DFT results

crystal & space group & system & theory & remark & conduction band minimum below the vacuum level [eV] \\
\hline
Ca2CuF8 & C2/m & (100) surface, 4.4 Å film & PBEsol+D3(BJ) & - & 5.66 \\
ordered Sc0.4In0.6N & R3m & (11-20) surface, 3.5 Å slab & DFT-LDA & - & 3.42 \\
BeHg3Te4 & I-42m & (100) surface, 15.7 Å slab & HSE & doubtful: the cells may differ in a second way, such as a distortion that only some of them made, so their differences needn't come from the stated change & 3.89 \\
AgInTiS3 & Cmcm & (010) surface, 22.7 Å film & HISS & - & 4.07 \\
InGaSb2 & Pmc21 & (110) surface, 7.7 Å film & r²SCAN & - & 3.90 \\
Na2TiO3 & C2/c & (001) surface, 7.5 Å slab & HSE & - & 1.18 \\
ordered Mg0.5Hg0.5Te & Pmn21 & (100) surface, 9.2 Å slab & WC & - & 3.70 \\
InSe2 & C2/m & free-standing 2D crystal, 1 layer thick & HSE03 & - & 4.74 \\
CsK2AsO4 & I-42m & (100) surface, 9.6 Å film & r²SCAN & - & 1.84 \\
Ga6P5As & P31m & (10-10) surface, 11.6 Å slab & GGA-PBEsol & - & 3.98 \\
ilmenite nickel titanium trioxide & - & (11-20) surface, 7.5 Å slab & r2SCAN+rVV10 & not the ground state & 5.08 \\
TlCoBiCl6 & P312 & (11-20) surface, 6.7 Å film & GGA-PBEsol & - & 5.32 \\
Si2CGe & Fmm2 & (110) surface, 13.0 Å slab & r2SCAN+D3(BJ) & - & 4.48 \\
ordered Ge0.6Si0.4 & I41/amd & (001) surface, d_slab = 13.9 Å, hydrogen termination & GGA-PBEsol & - & 3.88 \\
ordered HgSe0.2Te0.8 & Cm & (010) surface, 9.1 Å slab & HSE & doubtful: the cells may differ in a second way, such as a distortion that only some of them made, so their differences needn't come from the stated change & 4.11 \\
CaBi2F8 & - & film with its surfaces parallel to the (100) planes, ca. 8 Å thick, in the ordered crystal's own setting, outermost F sites occupied by H & GGA-PBEsol & - & 2.95 \\
Ag3Te & P63/mmc & (0001) surface, 4.7 Å slab & r²SCAN & - & 4.03 \\
RbNa2AuO2 & Pnnm & (001) surface, 10.1 Å slab & r2SCAN+SOC & - & 1.80 \\
CaAuSb & - & film with its surfaces parallel to the (10-10) planes, thickness t ≈ 8 Å & N12-SX & doubtful: this k-mesh is coarse for a metal & 3.71 \\
P2S3 (diphosphorus trisulfide) & Pmn21 & free-standing 2D crystal, 4L & HSE06+D3 & - & 3.27 \\
Cu2CdSiS3Se & Cm & (010) surface, 7.7 Å film & HSE & - & 3.86 \\
KIrSe2 & R-3m & (11-20) surface, 11.6 Å slab & HSE & - & 2.92 \\
Rb2CuCl2Br2 & Cmce & (001) surface, 7.1 Å slab & GGA-PBEsol & - & 5.43 \\
CuInSTe & Cc & (010) surface, 12.4 Å slab & HSE & - & 3.93 \\